Simulation summary

TiSi [Pnma], 0.2 at.% excess Si
functional: RPBE + transition-state theory with r2SCAN vibrations
remark: the same calculation in r2SCAN missed its lab check on diffusion in compounds; leaves out a mechanism that could be faster; a lower path may exist
Ea of the net-transport (non-tracer) diffusivity of Si along a at 300 °C: 3.02 eV
log10 of the mass-transport (non-tracer) diffusion coefficient of Si along the a axis in cm²/s at 100 °C: -43.0
log10 of the mass-transport (non-tracer) diffusion coefficient of Si along the a axis in cm²/s at 300 °C: -28.7
log10 of the mass-transport (non-tracer) diffusion coefficient of Si along the a axis in cm²/s at 400 °C: -24.8

H-terminated Si0.25Ge0.75(001)-(2×1) apart from the reaction site, reaction Si2H6(g) → SiH3* + SiH3* (dissociative adsorption) at the two atoms of one dimer (bare Si and bare Si), 2.51 nm² simulation cell
functional: r2SCAN+rVV10
remark: one random arrangement of the alloy
zero-point vibrational energy (ZPVE) correction to the barrier height, measured from the adsorbed state: -0.06 eV
change in the transition-state energy on including ZPE, versus separated reactants: -0.03 eV
change in zero-point energy on adsorption, before reaction: 0.03 eV
zero-point vibrational energy (ZPVE) correction to the reaction energy of the product relative to the separated reactants: 0.04 eV

gaseous ZrF4(CO), name: carbonyltetrafluorozirconium
functional: PBE0-D3(BJ)//ωB97X-D3(BJ)
remark: not checked against measurements; DFT may falsely share the charge between the ion's pieces
AIE (cation is a loosely bound fragment complex): 11.92 eV

the aqueous half-reaction [Cu(C4H4O6)(H2O)3] + e⁻ ⇌ [Cu(C4H4O6)(H2O)2]⁻ + H2O, ligand, in any protonation state: L-tartrate
functional: LC-ωPBE-D3(BJ)/SMD//B3LYP-D4 with no outer waters and a literature proton hydration energy
remark: the same calculation in ωB97M-V/SMD missed its lab check; the method's mean absolute error on like measurements is 0.44 V
standard electrode potential relative to the standard hydrogen electrode (SHE): 0.22 V